Compound, Case, Theory, Result
gaseous Rh(C6H4F3)(PMe3)(C2H4) (C6H4F3 has SMILES FC(F)(F)[c-]1cccc1), "from the crystal with space group Pbca, 8 formula units per primitive cell", rev-vdW-DF2, permanent electric dipole moment (μ) 3.68 D; mean Rh–C bond distance 2.226 Å; mean Rh–P bond distance 2.219 Å
gaseous V(O)Me, name: methyloxovanadium, ωB97M-V without VV10//ωB97X-D3(BJ), net dipole moment 4.20 D
"O–Cd pair (neutral atoms, isolated)", "sign convention: + for a positive Cd end, state: lowest found", scalar-relativistic r²SCAN, dipole moment at R = 0.2 Å 0.33 D; dipole moment at R = 0.25 Å -0.25 D; dipole moment at R = 0.3 Å -0.49 D; dipole moment at R = 0.35 Å -0.69 D; dipole moment at R = 0.4 Å -1.20 D; dipole moment at R = 0.45 Å -0.96 D
gaseous Ga(C9H15N2)(Me)2 (C9H15N2 has SMILES CC(C)(C)NCc1ccc[n-]1), "from the crystal with space group P21/c, 4 formula units per primitive cell, hypothetical packing copied from the Al analogue", rev-vdW-DF2, permanent electric dipole moment (μ) 5.38 D; mean Ga–N bond distance 2.062 Å; mean Ga–C bond distance 1.974 Å